First-principles data

Within DD-PBE0 on HSE06 geometries, chlorine substituting for oxygen neighboring niobium substituting for zirconium (Cl_O–Nb_Zr) in monoclinic zirconium dioxide (space group P2₁/c, #14) (charge 0, spin 1, on the O site with 3 Zr at a mean 2.09 Å, about C1 symmetry, nucleus: Zr with 6 O at 2.04 to 2.26 Å and 1 Cl at 2.62 Å, 3.6 Å from the atom with the most spin) (remark: hardly checked against measurements for such a metal; the isotropic part is numerically unsure by about 3 MHz; the isotropic part lacks core polarization) is found to have an isotropic ⁹¹Zr hyperfine coupling a of -4.14 MHz. Within PBEsol on HSE06 geometries, F on O's site next to Ta on Hf's site in HfZrO4 (space group Pc) (polar orthorhombic phase, Hf and Zr in alternate (001) planes, charge -1, spin 1/2, on the O site with 2 Hf and 2 Zr at a mean 2.19 Å, about C1 symmetry, nucleus: Zr with 6 O at 1.99 to 2.29 Å and 1 F at 2.33 Å, 3.88 Å from the atom with the most spin) (remark: hardly checked against measurements for such a metal; this charge is never the stable one; the isotropic part is numerically unsure by about 3 MHz; the isotropic part lacks core polarization) is found to have an isotropic ⁹¹Zr hyperfine coupling a of -8.06 MHz.